Si–N bond cleavage in the silicon nitride cluster model Si(NHSiH₃)₂F-NHSiH₃ by HF with H₃PO₄ in aqueous solution, associative mechanism, 3 additional explicit waters, preformed etchant complex at 1 mol/L
functional: PBE0-D3(BJ)/SMD//B3LYP-D4
remark: this method missed its lab check; in ωB97M-V/SMD it lies below a neighboring minimum, so is no barrier from that side
ΔG_TS4 relative to the sum of the isolated reactants (transfer of 2 H, T = 25 °C): -12.8 kJ mol⁻¹

aqueous cleavage of the Si-O bond of SiF3-OAl(OH)3⁻ (a cluster model of a silicate of Al) by F⁻, 3 extra explicit H2O, [etchant] = 1 M, associative pathway
functional: PBE0-D3(BJ)/SMD//B3LYP-D4
remark: this method missed its lab check; continuum solvation is poor at so high a charge; includes the metal's uptake of water; the metal may hold too few waters; forms with a further bridge, which can be much lower, were left out
G_rel of the 4th TS (Si–O bond-breaking step, 25 °C, separated reactants as reference): 49.1 kJ mol⁻¹
Gibbs energy ΔG of the post-reactive complex relative to the reactants at infinite separation (25 °C): 17.5 kJ mol⁻¹

Si-O bond-breaking step in wet etching of Hf silicate by aqueous HF (cluster model SiF₃-OHf(OH)₃), 3 extra explicit H2O, [etchant] = 1 M, associative pathway
functional: ωB97M-V/SMD//B3LYP-D4
remark: this method missed its lab check; in ωB97M-V/SMD it lies below a neighboring minimum, so is no barrier from that side; includes the metal's uptake of water; the metal may hold too few waters; forms with a further bridge, which can be much lower, were left out
fourth transition-state free energy with respect to infinitely separated reactants (hydrogen transfer, 25 °C): -64.8 kJ mol⁻¹

Al-P bond breaking by H₃PO₄(aq) in AlP modeled as an AlCl₂(H₂O)-PH₂ cluster, 3 additional explicit water molecules, 1 M etchant, pathway in which the metal first binds the incoming group
functional: ωB97M-V/SMD//B3LYP-D4
remark: this method missed its lab check; no saddle was found, so a constrained structure stands in for it; in ωB97M-V/SMD it lies below a neighboring minimum, so is no barrier from that side; includes the metal's uptake of water; the metal may hold too few waters
G_rel of the 4th TS (Al–P bond-breaking step, 25 °C, separated reactants as reference): -101.4 kJ mol⁻¹

Si-O bond-breaking step in wet etching of Hf silicate by aqueous H₃PO₄ (cluster model Si(OH)₃-OHf(OH)₃), 3 extra explicit H2O, [etchant] = 1 M, associative pathway
functional: ωB97M-V/SMD//B3LYP-D4
remark: this method missed its lab check; includes the metal's uptake of water; the metal may hold too few waters; forms with a further bridge, which can be much lower, were left out
G_rel of the 4th TS (Si–O bond-breaking step, 25 °C, separated reactants as reference): -2.7 kJ mol⁻¹

wet-etch step in which HF and H₃O⁺ in water jointly break the Si-O bond of the SiO₂ cluster model SiF₃-OSi(OH)F₂, associative mechanism, 3 additional explicit waters, preformed etchant complex at 1 mol/L
functional: PBE0-D3(BJ)/SMD//B3LYP-D4
remark: this method missed its lab check
G_rel of the 4th TS (Si–O bond-breaking step, 25 °C, separated reactants as reference): 42.5 kJ mol⁻¹

cleavage of the Si–O bond in the Ga silicate model cluster SiF₃-OGa(OH)₂(H₂O) by aqueous OH⁻, 3 extra explicit H2O, [etchant] = 1 M, associative pathway
functional: LC-ωPBE-D3(BJ)/SMD//B3LYP-D4
remark: this method missed its lab check; the vibrations don't confirm a saddle; includes the metal's uptake of water; the metal may hold too few waters; forms with a further bridge, which can be much lower, were left out
ΔG(TS4) vs. separated reactants (Si-O breaks, H transfer, 25 °C): -31.7 kJ mol⁻¹